Computed values

DD-PBE0 on HSE06 geometries run on baddeleyite-type HfO2, O_i, charge +1, spin 1/2, about C1 symmetry, nucleus: Hf with 8 O at 2.08 to 2.28 Å, 2.17 Å from the atom with the most spin (remark: the isotropic part lacks core polarization) finished: Hf-177 isotropic HFCC = -16.1 MHz, dipolar ¹⁷⁷Hf hyperfine coupling constant T (A∥ = a_iso + 2T) = -0.43 MHz